Relaxed structures from a DFT study of the aqueous equilibrium [Hf(OH)6]²⁻ + C7H6O3 ⇌ [Hf(C7H4O3)(OH)4]²⁻ + 2 H2O; ligand, in any protonation state: salicylate

They can include metastable forms and fragments. Learned potentials proposed many of the starting structures.

A dissolved species (7 C, 8 H, 1 Hf and 7 O atoms, charge -2, singlet), relaxed in B3LYP-D4 in a continuum of water:
23
pbc="F F F"
Hf 0.851 -1.939 -1.119
O -0.098 -0.044 -1.098
C -0.47 0.843 -0.195
C -1.038 2.062 -0.646
C -1.455 3.045 0.241
C -1.324 2.851 1.627
C -0.771 1.662 2.088
C -0.336 0.644 1.214
C 0.247 -0.598 1.815
O 0.682 -1.528 1.035
O 0.308 -0.717 3.06
H -1.136 2.206 -1.725
H -1.886 3.973 -0.145
H -1.65 3.62 2.33
H -0.663 1.495 3.161
O 0.902 -2.157 -3.177
O -1.053 -2.812 -1.095
O 2.682 -0.912 -1.13
O 1.764 -3.708 -0.606
H 1.661 -1.792 -3.651
H -1.849 -2.265 -1.111
H 2.698 0.053 -1.178
H 1.934 -3.979 0.306

A dissolved species (7 C, 10 H, 1 Hf and 8 O atoms, charge -2, singlet), relaxed in B3LYP-D4 in a continuum of water:
26
pbc="F F F"
Hf 0.015 -2.672 -1.311
O 1.683 0.479 1.14
C 0.821 1.511 1.274
C 1.217 2.608 2.057
C 0.364 3.695 2.223
C -0.9 3.71 1.612
C -1.293 2.625 0.837
C -0.454 1.512 0.651
C -0.916 0.364 -0.19
O -2.038 0.382 -0.732
O -0.084 -0.621 -0.308
H 2.202 2.586 2.528
H 0.686 4.541 2.836
H -1.567 4.565 1.744
H -2.272 2.62 0.354
O 0.873 -1.707 -2.977
O 1.973 -2.674 -0.539
O -1.923 -2.206 -1.89
O -0.594 -3.508 0.507
O -0.014 -4.52 -2.224
H 0.259 -1.37 -3.644
H 0.037 -3.685 1.217
H 2.654 -2.144 -0.973
H -2.196 -1.316 -1.595
H 0.241 -4.584 -3.154
H 1.223 -0.189 0.558

A dissolved species (7 C, 8 H, 1 Hf and 7 O atoms, charge -2, singlet), relaxed in B3LYP-D4 in a continuum of water:
23
pbc="F F F"
Hf -1.489 -0.756 1.682
O -0.812 0.707 0.294
C 0.129 0.803 -0.625
C 0.274 2.036 -1.313
C 1.237 2.213 -2.297
C 2.103 1.162 -2.641
C 1.977 -0.053 -1.978
C 1.01 -0.267 -0.973
C 0.959 -1.613 -0.321
O 1.741 -2.517 -0.692
O 0.104 -1.818 0.623
H -0.404 2.849 -1.042
H 1.318 3.179 -2.805
H 2.862 1.295 -3.414
H 2.641 -0.881 -2.233
O -3.042 0.445 2.319
O -1.689 -2.366 2.974
O -0.084 0.015 3.04
O -2.829 -1.604 0.324
H -2.889 1.116 2.998
H -1.055 -2.491 3.693
H 0.479 0.749 2.761
H -2.541 -2.205 -0.375

A dissolved species (7 C, 8 H, 1 Hf and 7 O atoms, charge -2, singlet), relaxed in B3LYP-D4 in a continuum of water:
23
pbc="F F F"
Hf 2.12 0.344 -0.989
O 0.488 0.974 0.225
C -0.642 0.454 0.664
C -1.417 1.208 1.584
C -2.616 0.727 2.093
C -3.098 -0.534 1.702
C -2.356 -1.284 0.798
C -1.134 -0.826 0.263
C -0.414 -1.711 -0.706
O 0.737 -1.339 -1.156
O -0.928 -2.793 -1.064
H -1.036 2.187 1.883
H -3.184 1.337 2.801
H -4.04 -0.918 2.1
H -2.717 -2.265 0.484
O 1.215 1.09 -2.728
O 3.085 2.153 -0.771
O 3.012 -0.477 0.716
O 3.547 -0.732 -2.046
H 0.471 0.618 -3.125
H 2.82 2.918 -1.3
H 2.6 -0.361 1.582
H 3.486 -0.771 -3.01

A dissolved species (7 C, 8 H, 1 Hf and 7 O atoms, charge -2, singlet), relaxed in B3LYP-D4 in a continuum of water:
23
pbc="F F F"
Hf -0.907 1.858 0.863
O 0.341 0.867 -0.529
C 0.654 -0.377 -0.845
C 1.59 -0.591 -1.888
C 1.968 -1.87 -2.275
C 1.425 -2.996 -1.633
C 0.506 -2.805 -0.608
C 0.102 -1.52 -0.191
C -0.893 -1.421 0.923
O -1.275 -0.252 1.315
O -1.34 -2.46 1.456
H 2.009 0.289 -2.383
H 2.693 -1.997 -3.084
H 1.719 -4.004 -1.934
H 0.075 -3.668 -0.098
O -2.49 1.913 -0.49
O 0.603 1.821 2.312
O -2.289 2.388 2.328
O -0.292 3.725 0.204
H -3.383 2.199 -0.26
H 0.672 2.488 3.007
H -2.024 2.336 3.256
H 0.538 4.078 0.553

A dissolved species (7 C, 10 H, 1 Hf and 8 O atoms, charge -2, singlet), relaxed in B3LYP-D4 in a continuum of water:
26
pbc="F F F"
Hf 0.642 2.406 1.72
O -1.854 -0.585 -2.986
C -1.184 -1.493 -2.244
C -1.204 -2.838 -2.645
C -0.525 -3.798 -1.9
C 0.186 -3.437 -0.744
C 0.207 -2.104 -0.346
C -0.471 -1.113 -1.079
C -0.444 0.314 -0.64
O -1.078 1.17 -1.329
O 0.213 0.606 0.408
H -1.76 -3.11 -3.545
H -0.549 -4.842 -2.222
H 0.717 -4.194 -0.163
H 0.754 -1.804 0.549
O 1.754 1.033 2.884
O 2.378 2.724 0.594
O 0.979 4.121 2.821
O -0.541 3.416 0.339
O -0.988 1.814 2.889
H -0.891 1.147 3.582
H -0.862 2.831 -0.373
H 3.208 2.278 0.806
H 0.365 4.34 3.535
H -1.712 0.295 -2.525
H 2.659 0.824 2.616

A dissolved species (7 C, 8 H, 1 Hf and 7 O atoms, charge -2, singlet), relaxed in B3LYP-D4 in a continuum of water:
23
pbc="F F F"
Hf -1.004 -1.954 0.736
O -0.964 -0.14 -0.376
C -0.092 0.82 -0.615
C -0.537 1.978 -1.305
C 0.324 3.027 -1.598
C 1.674 2.966 -1.215
C 2.13 1.839 -0.542
C 1.282 0.758 -0.226
C 1.87 -0.409 0.503
O 1.089 -1.366 0.883
O 3.096 -0.444 0.742
H -1.588 2.018 -1.601
H -0.057 3.904 -2.129
H 2.355 3.789 -1.442
H 3.176 1.775 -0.238
O -1.557 -0.818 2.413
O -0.444 -3.127 -0.9
O -0.637 -3.509 2.056
O -2.976 -2.317 0.21
H -0.614 -3.342 3.007
H -1.775 0.116 2.288
H -3.671 -1.903 0.74
H -1.081 -3.662 -1.392

A dissolved species (7 C, 10 H, 1 Hf and 8 O atoms, charge -2, singlet), relaxed in B3LYP-D4 in a continuum of water:
26
pbc="F F F"
Hf 0.482 2.366 1.754
O -0.386 -0.58 -3.499
C -0.476 -1.498 -2.512
C -0.744 -2.833 -2.855
C -0.846 -3.802 -1.861
C -0.681 -3.461 -0.509
C -0.413 -2.139 -0.168
C -0.305 -1.138 -1.151
C -0.022 0.277 -0.774
O 0.044 1.147 -1.693
O 0.14 0.548 0.459
H -0.872 -3.089 -3.91
H -1.056 -4.837 -2.141
H -0.763 -4.224 0.267
H -0.282 -1.855 0.878
O 0.735 0.86 3.216
O 2.532 2.212 1.287
O 0.76 4.006 2.964
O 0.179 3.452 0.006
O -1.585 2.397 2.146
H -1.928 1.865 2.876
H 0.112 2.876 -0.778
H 3.082 1.637 1.836
H 1.653 4.363 3.071
H -0.202 0.292 -3.038
H 0.841 1.158 4.129

A dissolved species with 12 outer waters (7 C, 32 H, 1 Hf and 19 O atoms, charge -2, singlet), relaxed in B3LYP-D4 in a continuum of water:
59
pbc="F F F"
Hf -0.027 -0.566 0.594
O 0.364 1.408 -0.095
C 0.72 1.912 -1.27
C 0.498 3.291 -1.5
C 0.829 3.886 -2.711
C 1.399 3.125 -3.744
C 1.629 1.771 -3.533
C 1.305 1.137 -2.316
C 1.605 -0.319 -2.178
O 2.155 -0.941 -3.118
O 1.295 -0.919 -1.083
H 0.047 3.877 -0.696
H 0.639 4.953 -2.856
H 1.659 3.588 -4.699
H 2.073 1.164 -4.324
O -1.346 0.149 1.976
O -0.056 -2.607 1.09
O 1.728 -0.426 1.791
O -1.555 -0.832 -0.815
H -1.045 0.599 2.793
H 0.067 -2.835 2.023
H 2.17 0.434 1.729
H -1.404 -1.511 -1.506
O -2.053 -4.104 0.016
H -2.804 -3.48 0.101
H -1.308 -3.606 0.446
O -3.829 -1.858 0.182
H -3.002 -1.405 -0.146
H -3.9 -1.6 1.113
O 1.521 -3.621 -2.744
H 1.731 -3.794 -1.794
H 1.814 -2.689 -2.89
O 0.618 3.119 2.073
H -0.198 3.659 1.965
H 0.574 2.497 1.308
O -1.812 4.389 1.594
H -2.287 3.549 1.347
H -2.274 4.716 2.38
O 1.423 -0.663 4.429
H 1.579 -0.628 3.441
H 2.298 -0.551 4.828
O -2.683 1.385 -1.771
H -2.253 0.529 -1.479
H -3.521 1.119 -2.176
O 3.706 -2.111 1.017
H 4.167 -2.385 1.823
H 2.984 -1.498 1.327
O -3.006 2.049 0.928
H -2.949 1.898 -0.043
H -2.42 1.345 1.314
O 1.972 -4.049 -0.039
H 2.704 -3.471 0.273
H 1.177 -3.588 0.335
O -1.228 -3.121 -2.506
H -0.266 -3.323 -2.6
H -1.506 -3.588 -1.686
O -0.26 1.562 4.202
H 0.147 2.13 3.504
H 0.395 0.85 4.378

A dissolved species with 12 outer waters (7 C, 32 H, 1 Hf and 19 O atoms, charge -2, singlet), relaxed in B3LYP-D4 in a continuum of water:
59
pbc="F F F"
Hf -0.361 -0.296 1.163
O 0.39 1.258 -0.161
C 0.799 1.16 -1.426
C 0.626 2.274 -2.282
C 1.015 2.232 -3.616
C 1.608 1.077 -4.148
C 1.807 -0.018 -3.317
C 1.415 -0.01 -1.962
C 1.688 -1.226 -1.146
O 2.362 -2.17 -1.642
O 1.235 -1.303 0.048
H 0.17 3.175 -1.869
H 0.856 3.109 -4.249
H 1.914 1.04 -5.196
H 2.277 -0.92 -3.71
O -1.821 0.875 2.015
O -0.634 -2.062 2.203
O 1.068 0.279 2.604
O -1.688 -0.881 -0.33
H -1.552 1.382 2.802
H -0.039 -2.197 2.962
H 1.761 0.91 2.341
H -1.561 -1.696 -0.865
O -0.264 2.021 4.276
H -0.031 2.867 3.838
H 0.252 1.351 3.76
O -0.888 3.691 0.441
H -0.422 2.851 0.219
H -1.833 3.422 0.464
O -1.396 -3.317 -1.681
H -1.048 -3.739 -0.856
H -0.659 -3.382 -2.327
O -2.587 1.051 -1.967
H -1.813 1.487 -2.355
H -2.208 0.321 -1.402
O 1.545 -1.791 4.224
H 1.448 -0.965 3.672
H 1.227 -1.54 5.104
O 2.403 2.598 1.327
H 1.874 3.234 1.854
H 1.736 2.179 0.742
O 0.489 4.209 2.691
H 0.545 5.157 2.882
H -0.104 4.119 1.897
O -3.38 2.369 0.407
H -3.178 1.983 -0.474
H -2.872 1.788 1.037
O 2.283 -4.423 -0.116
H 2.419 -5.157 -0.735
H 2.342 -3.603 -0.674
O -0.399 -4.312 0.689
H 0.555 -4.375 0.454
H -0.474 -3.498 1.257
O 0.769 -3.494 -3.491
H 1.432 -3.05 -2.915
H 1.058 -4.417 -3.537
O -4.322 -0.844 0.387
H -3.36 -0.886 0.144
H -4.475 0.1 0.544
